Formula & Case & Functional & Remark & Result \\
\hline
S substituting for Ru at the coincidence interface of RuAl(110) with Ti(0001) & substituting for Ru 0.1 Å from the interface plane, one solute atom per 1.26 nm², matched at 10:18 surface cells, rotated by 5.3°, Ti strained by -2.2% and -4.2% & DFT-r2SCAN & not checked against measurements; an idealized interface, with no sites tried inside the Ti; the solute relaxes over 1 Å off that site & E_seg vs. substitutional solute in bulk RuAl (E_seg < 0: segregation favored) -0.98 eV \\
Cu substituting for Al at the metastable form of the coincidence interface of RuAl(110) with O-terminated α-quartz SiO2(0001) & substitutional at the Al site under greatest compression, 1.26 nm² per solute, 10:6 supercell matching, rotation 0°, in-plane strain in SiO₂ of 1.1% and -1% & DFT-r2SCAN & not checked against measurements; an idealized interface, with no sites tried inside the SiO2; the partner has distorted; the clean interface may be only metastable; may not be fully relaxed; the host has moments that may be an artifact; the interface was relaxed in a higher electronic state & E_seg vs. substitutional solute in bulk RuAl (E_seg < 0: segregation favored) 0.05 eV \\
Cu substituting for Ru at the RuAl(110)/Si-terminated 3C-SiC(111) coincidence interface & areal solute density 1/1.64 nm⁻², commensurate 13:20 surface cells, θ = 16.1°, ε(SiC) = 0.8%, -1.3% & DFT-r2SCAN & not checked against measurements; an idealized interface, with no sites tried inside the SiC; the host has moments that may be an artifact & segregation energy at the most stable site, relative to a substitutional site in bulk RuAl (negative = favorable segregation) -0.33 eV \\
Ru-site S at the [1-10] symmetric tilt Σ3 (112) grain boundary in CsCl-type RuAl & substitutional at the most compressed Ru site, one solute per 0.87 nm² & DFT-r2SCAN & not checked against measurements; the host has moments that may be an artifact & E_seg vs. substitutional solute in bulk RuAl (E_seg < 0: segregation favored) 0.21 eV \\
Si substituting for Ru at the RuAl(110)/N-terminated TiN(111) coincidence interface & substitutional on Ru (0.7 Å from the interface plane, one solute per 1.64 nm²), 13:21 commensurate cells, misorientation 11.3°, TiN strains 1.7% and -1.2% & DFT-r2SCAN & not checked against measurements; an idealized interface, with no sites tried inside the TiN & E_seg vs. substitutional solute in bulk RuAl (E_seg < 0: segregation favored) -1.20 eV \\
S substituting for Al at the coincidence interface of RuAl(110) with Ta-terminated WC-type TaN(0001) & substituting on the most compressed Al site, one solute atom per 1.51 nm², matched at 6:10 surface cells, rotated by 24.7°, TaN strained by 1.6% and -0.5% & DFT-r2SCAN & not checked against measurements; an idealized interface, with no sites tried inside the TaN & E_seg vs. substitutional solute in bulk RuAl (E_seg < 0: segregation favored) 0.36 eV \\